{"formula": "(110) NiAl with 4.3 Br nm⁻² on its terrace", "case": "etch step *NiBr + *Br → NiBr2(g) (the Ni is an adatom, and takes Br from the terrace), 0.92 nm² cell", "xc": "r²SCAN+rVV10", "remark": "not checked against measurements; the open-shell product is less sure", "E_rxn to the isolated products [eV]": 2.81, "desorption energy of the gaseous product from its lowest adsorbed form found [eV]": 3.05}
{"formula": "AlClF* → AlCl* + F* on Al/Ru-terminated RuAl(110)", "xc": "RPBE//rev-vdW-DF2", "remark": "this method puts whole depositions too far uphill", "ΔE of reaction with adsorbates at infinite separation [eV]": 0.60}
{"formula": "amorphous LaAlO3", "case": "reaction Al-O + HCl → Al-Cl + H-O of one molecule with one Al-O bond, at one 1.79 Å bond picked as typical, with the attacked Al bonded to 4 O, and the leaving O to 2 Al and 1 La at angles of 93° and 126° to the bond", "xc": "r²SCAN+rVV10", "remark": "this method missed its lab check on reaction energies; a learned potential made the glass; other bonds change too; the search is unsure in glasses with a metal; the molecule falls apart with no barrier; the attacked bond doesn't fully break", "overall reaction energy from the free gas molecule and guest-free glass to the product (negative if downhill) [eV]": 0.81}
{"formula": "detachment of CH2CCH2 from surface-bound Pt(CH2CCH2), with both CH2CCH2 and Pt staying adsorbed, on Pt(111)", "xc": "optB88-vdW//rev-vdW-DF2", "remark": "this method puts whole depositions too far uphill", "ΔE of reaction with adsorbates at infinite separation [eV]": 0.30}
{"formula": "the reaction CH3CH2CH2CH2* → CH3CH2CH2CH* + H* on Ir(100)", "xc": "RPBE//rev-vdW-DF2", "remark": "not checked against measurements", "ΔE of reaction with adsorbates at infinite separation [eV]": -0.46}
{"formula": "hydroxylated MgO(111), with 13.1 bridging OH per nm²", "case": "reaction O-Mg(C5H5)* + O3 → O-Mg(C5H5O3)* (oxidant's insertion; following O-H* + MgCp2 → O-Mg(C5H5)* + CpH; the grafted Mg is bonded to one O and two OH of the surface), 0.91 nm² cell", "xc": "RPBE//r²SCAN+rVV10", "remark": "not checked against measurements", "product energy referenced to the separated reactants [eV]": -0.40}
{"formula": "reaction CH2CHCH2* → CH2CHCH* + H* on Si-terminated MnP-type RhSi(011) (axes b < a < c) precovered with 10.1 Si per nm²", "case": "1.58 nm² cell", "xc": "rev-vdW-DF2", "remark": "not checked against measurements; the surface itself rearranges; an adsorbed state may be short-lived; the search may have missed a lower arrangement of the layer", "ΔE of reaction with adsorbates at infinite separation [eV]": -0.33}
{"formula": "Al(CH3)3I* → Al(CH3)3* + I* step on the (001) face of Al/Cu-terminated η2-CuAl, indexed with b < c < a", "xc": "optB88-vdW//rev-vdW-DF2", "remark": "this method puts whole depositions too far uphill", "ΔE of reaction with adsorbates at infinite separation [eV]": -0.38}
{"formula": "otherwise bare Si(001)-(2×1)", "case": "reaction GeH3* → GeH2* + H* (decomposition of an adsorbed fragment; the group's H moves to a surface Si atom that is three or more bonds from its site) at the two atoms of one dimer (Si-GeH3 and Ge-H), 2.36 nm² cell", "xc": "RPBE//r²SCAN+rVV10", "remark": "not checked against measurements; a bare dimer is flat rather than buckled in some state", "E_rxn [eV]": 0.53, "E_rxn to the product, at the best site located [eV]": -0.85}
{"formula": "2×1-reconstructed Si(001) with rebonded SB steps and no spectator adsorbates", "case": "reaction PH2* → PH* + H* (decomposition of an adsorbed fragment; the group's H moves to a surface Si atom that is three or more bonds from its site, and its P atom bonds to a surface Si atom that is bonded to its site) at two neighbouring rebonded atoms at a step's foot (Si-PH2 and Si-H), 4.73 nm² cell", "xc": "HSE06-D3(BJ)//r²SCAN+rVV10", "remark": "not checked against measurements; a bare dimer is flat rather than buckled in some state; its electronic state is in doubt; the steps were kept buckled, though a level form with spins is lower in some methods", "E_rxn to the product, at the best site located [eV]": -1.00}
{"formula": "non-crystalline InGaZnO4", "case": "reaction Zn-O + CH3OH → Zn-OCH3 + H-O of one molecule with one Zn-O bond, mean over 3 typical bonds", "xc": "r²SCAN+rVV10", "remark": "this method missed its lab check on reaction energies; a learned potential made the glass; the search is unsure in glasses with a metal; many such bonds gave no path; at some sites the attacked bond doesn't fully break; at some sites it includes a lasting rearrangement of the glass", "overall reaction energy from the free gas molecule and guest-free glass to the product (negative if downhill) [eV]": 2.19}
{"formula": "reaction Mo(CH2CHCH2)Cp(CO)2* → Mo(CH2CCH2)Cp(CO)2* + H* on Mo(111)", "xc": "r²SCAN+rVV10//rev-vdW-DF2", "remark": "this method puts whole depositions too far uphill", "ΔE of reaction with adsorbates at infinite separation [eV]": -0.49}